r²SCAN+U gives RbNiVO4 (R-3) an effective mass of conduction electrons within the a–b plane of 4.0 m_0.
r²SCAN+rVV10 gives Ti2Se9 (P-1) an electron effective mass along [111] of 0.54 m_0, an effective mass of electrons at an angle of 8° to [01−1] of 4.0 m_0 and an effective mass of electrons at an angle of 19° to [1−1−1] of 8.7 m_0.
r²SCAN+rVV10 predicts that Cs3La2NpS6 (C2/m) has an electron m* (∥ b) of 0.52 m_0, a conduction-band effective mass at 5° from the a axis of 0.54 m_0 and an electron effective mass at 5° from the normal to the ab plane of 0.63 m_0.
r2SCAN meta-GGA gives CsCaPdF6 (Imma, no. 74) an effective mass of electrons along the crystallographic c axis of 2.8 m_0, an a-axis electron effective mass of 4.8 m_0 and an electron m* (∥ b) of 9.1 m_0.